Compound & Space group & System & Theory & Result \\
\hline
In$_{2}$GaAl$_{3}$N$_{6}$ & P31m & - & GGA-PBEsol & compression modulus 174 GPa \\
AuCuIn2O4 & P-6m2 & - & r²SCAN & volume per atom 14.2 Å3/atom \\
TaW$_{2}$Ti & Imm2 & - & HSEsol & electronic density of states near the Fermi level (within about 0.4 eV) 0.700 states/eV per atom \\
Sc$_{2}$ZnGeN$_{4}$ & I$\bar{4}$ & +2.4% biaxial strain in the (110) plane, other dimensions held & r²SCAN & E(ε) − E(0) 16.01 meV atom⁻¹; mean in-plane stress σ$_{∥}$ (positive = tensile) 7.941 GPa \\
triclinic GaAgGeSeS3 & #1 & - & r²SCAN & volume per atom 23.6 Å3/atom \\
NbRuSi & P$\bar{6}$m2 & +3% biaxial strain in the (10-10) plane & r2SCAN+rVV10 & volume per atom 15.2 Å3/atom \\
In$_{2}$AlAs$_{3}$ & P6$_{3}$mc & - & r²SCAN & volume per atom 26.5 Å3/atom \\
MgHg$_{2}$Zn$_{2}$Se$_{5}$ & Imm2 & - & GGA-PBEsol & theoretical energy band gap 0.20 eV \\